Calculated properties

| Compound | Symmetry | System | Theory | Remark | Result |
|---|---|---|---|---|---|
| Fe-Co-Pd compound FeCo₆Pd | P3m1, trigonal | (112̄0) surface, 5.0 Å film | r2SCAN meta-GGA | - | work function 4.46 eV |
| Sc-Ru-Co compound Sc₂RuCo | P4/mmm, tetragonal | (110) surface, 11.1 Å film | HISS | doubtful | density of states within about 0.2 eV of the Fermi level 0.447 states/eV per atom |
| Ir2NiGe4 | C2/m | (001) surface, 11.1 Å film | HSE06 hybrid DFT | - | work function 4.75 eV |
| Mg₃Zn₄O₇ (magnesium zinc oxide) | Imm2, orthorhombic | neutral V_Zn center (site 1 of 2), 28-atom cell | r2SCAN+D3(BJ)-ATM | - | net spin moment of the cell 2 μB; largest spin moment on one atom 0.413 μB |
| Mg-Zr-Sc-Ru compound Mg₂ZrSc₅Ru₄ | I4/mmm, tetragonal | - | PET-MAD-S 1.6 (machine-learned potential) | - | volume 19.1 Å³/atom |
| CdBeHg₂Te₄ (cadmium beryllium mercury telluride) | I4̄2m, tetragonal | - | vdW-DF2 | - | bulk modulus 32 GPa |
| BiAs3Se6 | P21/m | Br substituting for Se (site 2 of 6), 1 in 24 | r2SCAN meta-GGA | doubtful | substitution energy -0.07 eV |
| Ti8Fe6IrRh | I4/mmm | - | DFT (PBEsol) | - | bulk modulus 210 GPa |